a shorted capacitor of polar (Pca21) Hf0.5Zr0.5O2 (001) between Zr-ended ZrB2(0001) electrodes (8 cation planes thick, ordered alloy, AlB2-type ZrB2 strained to fit the film, abrupt single-domain model, polarization counted from cubic fluorite) was studied in TASK on r²SCAN+rVV10 geometries (remark: the same calculation in HSE06 missed its lab check; the film became distorted at an interface), where its conduction-band offset from the electrode Fermi level (P away from the interface) equals 1.08 eV, its electron Schottky barrier height with polarization pointing toward the interface equals 0.58 eV, its p-type SBH (polarization away from the interface) equals 4.24 eV and its p-type SBH (polarization into the interface) equals 4.75 eV.
Within r²SCAN ΔSCF, the B–O complex (B_{Ge}–Oᵢ) in zinc-blende SiGe (an ordered alloy, charge -1, atom: Si with 1 B at 2.09 Å and 3 Ge at 2.39 to 2.44 Å, 2.1 Å from the defect) (remark: such values missed their lab check; one k-point can split like atoms by about 0.3 eV; the frozen core may make Si's shifts 10 to 20% too large) is found to have a Si 2p core-level shift relative to the perfect crystal of -0.55 eV, an initial-state Si 2p binding-energy shift with respect to the pristine crystal of -0.60 eV and a core-hole screening component of the silicon 2p XPS chemical shift vs. the defect-free crystal of 0.05 eV.
S incorporated on the O sublattice in bixbyite indium(III) oxide in No. 206 (charge +3, spin 1/2, about C1 symmetry, nucleus: In with 4 O at 2.04 to 2.11 Å and 1 S at 2.51 Å, 2.51 Å from the atom with the most spin) was studied in PBEsol on HSE06 geometries (remark: this charge is never the stable one; the isotropic part lacks core polarization), where its A_iso(¹¹⁵In) equals -25.2 MHz and its axial component of the ¹¹⁵In hyperfine tensor, (A∥ − a_iso)/2 equals 13.0 MHz.
An O atom (bonded to 1 Ga and 3 Zn; 3.55 Å from the defect) at interstitial H (charge +1; as a hydroxyl; nearest metals Zn at 2.5 Å, Zn at 2.6 Å, Zn at 2.6 Å, Zn at 2.9 Å and Zn at 3.0 Å) in amorphous 1:1:2 indium-gallium-zinc oxide was studied in HSE06 on r²SCAN geometries (remark: such values missed their lab check; a learned potential made the glass; includes a lasting rearrangement of the glass), where its C_Q (e²qQ/h) of ¹⁷O equals -1.68 MHz.